DFT results

α-cristobalite SiO2(101) with 2.4 OSiMe3 and 2.4 OH per nm², band of the umbrella of CH3 bonded to Si (2 modes per cell) at the reacting site before the step O-H* + SiMe3(NMe2) → O-SiMe3* + HNMe2, 1.6 nm² cell by rev-vdW-DF2 (remark: such values missed their lab check in r2SCAN+rVV10; one of several forms of this termination) -> intensity-weighted centroid of the harmonic frequencies 1237 1/cm
adsorbate-free (-111) face of monoclinic-phase HfO2, band of the symmetric Si-C stretch of CH3 bonded to Si (one mode per cell) at the reacting site after the step SiMe3Cl → SiMe3* + Cl*, slab model with a cell area of 1.3 nm² by r2SCAN+rVV10 (remark: such values missed their lab check in r2SCAN+rVV10; the product may have lower forms) -> ω_harm 620 1/cm, harmonic freq. (deuterated, H → D) 550 1/cm